{"formula": "Si2H6 adsorbed on fluorinated α-Al2O3(0001), with 15.3 bridging F per nm²", "case": "coverage 0.73 per nm², intact", "xc": "r2SCAN+rVV10", "remark": "not checked against measurements", "binding energy to the surface (negative if bound) [eV]": -0.21}
{"formula": "a shorted capacitor of monoclinic (P21/c) Hf0.5Zr0.5O2 (001) between Si-ended CoSi2(001) electrodes", "case": "8 cation planes thick, ordered alloy, clamped to the polar phase's lattice, twofold axis a along the polar phase's long axis, fluorite-type CoSi2 strained to fit the film, abrupt single-domain model", "xc": "r2SCAN+rVV10", "remark": "not checked against measurements", "minor principal strain imposed on the electrode to fit the film (positive in tension) [%]": -5.1, "highest eigenvalue of the in-plane strain tensor of the electrode matched to the film (tension positive) [%]": -1.2}